DFT results

When the (103) facet of SnTe3 (tin telluride) (space group P4/mmm) is calculated with r²SCAN+rVV10, the surface energy is 0.33 J/m2.

When the (001) facet of Ta35WN18 (tantalum tungsten nitride) (space group P1) is calculated with r²SCAN, the surface energy is 2.89 J/m2.

We ran r²SCAN on the (001) facet of TiNbN2 (titanium niobium nitride) (space group P4/mmm) and found that its surface energy is 1.44 J/m2.

We ran r²SCAN+rVV10 on the (010) surface of NH4Mo6S12·3NH3 (space group Pc) (remark: perhaps lowered by a distortion) and found that its surface energy is 0.24 J/m2.

We ran r²SCAN+rVV10 on Bi3SbTeSe3S4 (310) (space group Cm) and found that its surface energy is 0.43 J/m2.

We ran r²SCAN+rVV10 on the (310) facet of K2PdAs2 (potassium palladium arsenide) (space group Cmcm) and found that its surface energy is 0.33 J/m2.

When intermetallic Hf3CuBe5 (30-32) (space group P-62m) is calculated with r²SCAN, the surface energy is 2.29 J/m2.

We ran r²SCAN on the (01-13) facet of Al2Rh4O9 (aluminum rhodium oxide) (space group P-3c1) and found that its surface energy is 1.82 J/m2.

When the (111) surface of Mn7Ni5Al4 (space group P-43m) is calculated with r²SCAN, the surface energy is 1.95 J/m2.

When the (012) facet of NbO(PO4) (niobium oxyphosphate) (space group P2_12_12_1) is calculated with r²SCAN, the surface energy is 1.23 J/m2.

We ran r²SCAN on the (010) facet of ZnBe2S3 (zinc beryllium sulfide) (space group Cc) and found that its surface energy is 0.63 J/m2.

We ran r²SCAN on Ag15MgCd8AlGe7Se32 (011) (space group P1) and found that its surface energy is 0.35 J/m2.